Calculated properties

| Compound | Symmetry | Case | Theory | Remark | Result |
|---|---|---|---|---|---|
| amorphous InGaZnO4 cooled from the melt at 270 K/ps | - | O atom (bonded to 1 In, 2 Ga and 1 Zn; 3.43 Å from the defect) at an O vacancy holding two H (charge 0; as two H on metals; the missing O was bonded to 3 Zn; nearest metals Zn at 1.6 Å, Zn at 2.1 Å, Zn at 2.3 Å, Zn at 3.1 Å and In at 3.7 Å) | LAK on r2SCAN geometries | such values missed their lab check; a learned potential made the glass | ¹⁷O QCC (C_Q) -4.06 MHz |
| polar orthorhombic (Pca21) ZrO2 with Lu on 12.5% of the cation sites and compensating vacancies on 3.12% of the O sites | - | stress-free, one Zr28Lu4O62 SQS, monodomain, 1 = long axis, 3 = polarization direction with fluorite as the nonpolar reference | LDA | not checked against measurements; the polar phase is strongly distorted; the atoms moved further after the cell was relaxed, which leaves some stress | piezoelectric constant e31 3.84 C/m2; piezoelectric constant e32 -1.28 C/m2; piezoelectric constant e15 0.19 C/m2; piezoelectric constant e24 1.25 C/m2 |
| bixbyite In2O3 | Ia-3, No. 206 | Ag-for-In substitution, Wyckoff position 24d, coordinated by 6 O at an average distance of 2.19 Å | DD-RSH-CAM | - | 0–0 transition energy for electron capture starting from charge state +1 2.07 eV; reorganisation energy λ for electron capture by a centre of charge +1 0.98 eV; mean phonon energy ħω for electron capture at q = +1 45 meV; lower bound to the Huang-Rhys S factor for electron capture at a centre in charge state +1 21.6; classical NMP barrier (e⁻ capture, initial charge state +1) 0.31 eV; emission peak energy for radiative electron capture in charge state +1 1.09 eV |
| gas-phase reaction SiCl4(py) → SiCl4 + pyridine | - | py: pyridine | PBE0-D3(BJ) | a ligand is only loosely held | Si-N bond length to the leaving ligand in the reactant 3.351 angstrom; total Wiberg-Mayer bond index to the leaving ligand 0.00; total Bader charge of the departing ligand in the reactant complex 0.01 e; bond snapping energy (electronic, unrelaxed fragments) 20 kJ/mol |
| AlPt | P213, No. 198 | free-standing wire, 0.95 nm across and running along [100],, 24 atoms per unit cell, composition Al12Pt12 | r²SCAN | - | N_broken/N_bulk for bonds no longer than 3.12 Å in the ideal cut 28 %; undercoordinated atom fraction (as cut, before relaxation) 75 % |
| bare Mo(110) | - | ordered monolayer of the sulfonic acid C4H10O3S (R-SO3H → RSO3* + ½ H2, R = butyl), 4.09 molecules per nm², 2 per cell | optB88-vdW on rev-vdW-DF2 geometries | not checked against measurements; noisy by about 0.05 eV | work function Φ of the uncoated substrate 4.85 eV |
| reaction Ru(C2H5)Cp(CO)* → Ru(C2H5)(CO)* + (Cp)* on Ru(0001) | - | - | harmonic transition-state theory on rev-vdW-DF2 | this method missed its lab check on barriers; DFT didn't follow the whole path | log10(kf/s⁻¹) at 200 °C 8.0; log10(kf/s⁻¹) at 300 °C 9.0; log10(kf/s⁻¹) at 400 °C 9.7; log10 kb (s⁻¹ per site, unit coverages) at 300 °C 1.1 |
| α-Ge | - | Sb–vacancy complex (Sb(Ge)–V(Ge)), spin-polarized, total moment 2 μB at charge state -1 and 1 μB at charge state -2 | HSE06 | the spin is unsure; depends on the cell's size; such values missed their lab check | reorganization energy in charge state -1, from the optimized geometry of charge state -2 0.05 eV; Huang–Rhys factor on the q = -1 potential energy surface, starting from the q = -2 structure 4.9; effective phonon energy ħΩ in charge state -1, along the -1/-2 configuration coordinate 11 meV; reorganization energy in charge state -2, from the optimized geometry of charge state -1 0.07 eV; Huang–Rhys factor on the q = -2 potential energy surface, starting from the q = -1 structure 5.6; effective phonon energy ħΩ in charge state -2, along the -1/-2 configuration coordinate 12 meV |
| gas-phase ion-pair dissociation e⁻ + SO2F2 → SOF2⁺ + O⁻ + e⁻ | - | - | CCSD(T)//ωB97X-D3(BJ) | not checked against measurements | thermochemical onset at 0 K 14.98 eV |
| H interstitial in an amorphous Ga-Zn mixed oxide (Ga:Zn = 1:1 by moles of metal) | - | mean over 4 sites with 3 Zn around the hydroxyl's O | HSE06 | a learned potential made the glass; not checked against measurements | lowest single-hop barrier, charge +1, proton hopping to another O 0.79 eV |
| alpha-quartz O2Si | - | Mg–F complex (Mg(Si)–F(i)), charge -2, spin 1/2, about C1 symmetry, nucleus: O with 2 Si at 1.59 to 1.69 Å, 2.34 Å from the atom with the most spin | r2SCAN on HSE06 geometries | in a test radical the isotropic part was over 25% off the all-electron value | ¹⁷O A_iso -14.2 MHz; electron–nuclear dipolar coupling constant T for ¹⁷O (A∥ = A_iso + 2T) -12.0 MHz |
| gaseous Au(NH3)⁻ | - | singlet, in loosely held pieces, anion of: amminegold | ωB97X-D3(BJ) | - | Hirshfeld charge on Au -0.87 e |
| Si | Fd-3m, No. 227 | cleavage along a (100) plane doped with As at Si sites, 1.69 As atoms/nm² (1 per 4 primitive surface cells), charge-neutral supercell, cleaved between atomic layers 1.36 Å apart | r²SCAN | not checked against measurements | change in relaxed cleavage energy per arsenic atom (energy of segregation from the crystal to the cleaved surface, negative means embrittlement) -1.68 eV; relative shift of the relaxed separation work from the pure-crystal value -15.5 %; relaxed cleavage energy (sum over both faces) 2.47 J/m^2 |
| antipolar orthorhombic (Pbca) ZrO2 doped with 3.12 cat.% Ba, charge-compensated by oxygen vacancies on 1.56% of the O sites | - | Zr31BaO63 SQS supercell, one configuration, matched to the polar phase's (001) plane at +2% biaxial strain, own lowest-energy orientation | GGA-PBEsol | not checked against measurements | smallest of the three pseudocubic lattice parameters 4.957 angstrom; intermediate pseudocubic lattice parameter 5.154 angstrom; longest pseudocubic axis 5.382 angstrom |
| gaseous SeO2F | - | name: fluorodioxoselenium | ωB97M-V//ωB97X-D3(BJ) | - | O 2p contribution to the orbital occupied by the extra electron at the optimized anion geometry 70 %; Se 4p contribution to the orbital occupied by the extra electron at the optimized anion geometry 10 %; Se 4s contribution to the orbital occupied by the extra electron at the optimized anion geometry 10 %; F 2p contribution to the orbital occupied by the extra electron at the optimized anion geometry 5 %; share of the attached electron's orbital in the relaxed anion not accounted for by the isolated atoms' occupied shells 5 %; √⟨r²⟩ of the excess-electron orbital at the anion's equilibrium structure 1.7 angstrom |
| NaCl-type GaN with calcium substituting for 12.5% of the cations and charge-balancing vacancies at 4.17% of the nitrogen positions | - | σ = 0, single SQS configuration, Ga42Ca6N46 | r2SCAN+rVV10 | not checked against measurements | cell length a 4.412 angstrom |
| amorphous In-Ga-Zn-O (In:Ga:Zn = 1:3:6) | - | O atom (bonded to 1 Ga and 3 Zn; 2.99 Å from the defect) at an O vacancy holding one H (charge +1; as H on metal; the missing O was bonded to 2 Ga and 2 Zn; nearest metals Ga at 1.8 Å, Ga at 2.3 Å, Zn at 2.3 Å, Zn at 2.5 Å and Zn at 3.2 Å) | LAK on r2SCAN geometries | such values missed their lab check; a learned potential made the glass | ¹⁷O QCC (C_Q) -2.24 MHz |
| Ba-doped anatase TiO2 with 1 Ba substituting for Ti and 1 oxygen vacancy per 12 formula units | - | most stable of the configurations tested, unstressed, P1 space group | r2SCAN+rVV10 | not checked against measurements; the anatase cell is partly reconstructed | mean Ti–X distance (X = bonded atom) 1.922 angstrom; min. Ti bond length 1.734 angstrom; effective coordination number (ECN) of titanium 5.3; greatest distance of any Ti atom from its ideal site 0.94 angstrom; mean Ba–X distance (X = bonded atom) 2.659 angstrom; min. Ba bond length 2.400 angstrom |
| [Co(NH2OH)2(H2O)4]²⁺(aq) | - | octahedral, quartet, ligand bound by 1 O on N and 1 amine N, protonated at O on N and amine N; ligand, in any protonation state: hydroxylamine | B3LYP-D4/C-PCM with no outer waters | - | oxygen–hydrogen bond length for the most positive hydrogen 0.971 angstrom; ZPE 488.3 kJ/mol; coordination number of Co 6 |
| zinc blende Al0.67Sc0.33N doped with 2.08% Lu on the cation sites | - | σ = 0, single SQS configuration, Al31Sc16LuN48 | LDA | not checked against measurements | cell length a 4.510 angstrom |
| *Al(CH3)2F → *Al(CH3)F + *CH3 on the Al-terminated (110) facet of Al3Ta | - | - | harmonic transition-state theory on rev-vdW-DF2 | this method missed its lab check on barriers; the saddle has no imaginary mode on a rigid slab | log10(kf/s⁻¹) at 200 °C 8.5; log10(kf/s⁻¹) at 300 °C 9.3; log10(kf/s⁻¹) at 400 °C 9.9; log10 kb (s⁻¹ per site, unit coverages) at 300 °C 9.9; log₁₀ of the surface reaction probability per collision from the gas phase at 300 °C 0.0 |
| an O vacancy in amorphous In-Ga oxide (In:Ga = 1:5) | - | 180-atom sample no. 2 | HSE06 + transition-state theory with r2SCAN prefactors | a learned potential made the glass; not checked against measurements | Arrhenius activation energy of the defect diffusivity (q = +2, 100–400 °C) 1.53 eV; log10 of the pre-exponential factor of the diffusion coefficient in cm²/s, q = +2, from 100 to 400 °C -2.1 |
| gas-phase reaction TeMePh → TeMe + Ph | - | - | ωB97M-V//PBE0-D3(BJ) | not checked against measurements; spin-orbit coupling is treated only roughly | ΔH_diss(298 K) of the bond 259.5 kJ/mol; reaction Gibbs free energy at 298 K and 1 bar 211 kJ/mol; reaction Gibbs free energy at 500 K and 1 bar 177 kJ/mol; reaction Gibbs free energy at 700 K and 1 bar 143 kJ/mol |
| shorted metal-ferroelectric-metal structure of Pca2_1 Hf0.5Zr0.5O2(111) with Ru(0001) as top and bottom electrodes | - | 6 cation planes thick, ordered alloy, hcp Ru strained to fit the film, abrupt single-domain model, polarization counted from cubic fluorite, with Si in place of all the outermost cations at its top interface, at the top electrode | LDA on r2SCAN+rVV10 geometries | the same calculation in r2SCAN+rVV10 missed its lab check; includes any change in the interface's bonding | switching-induced shift of the electron injection barrier (P away from minus toward the electrode) -0.59 eV |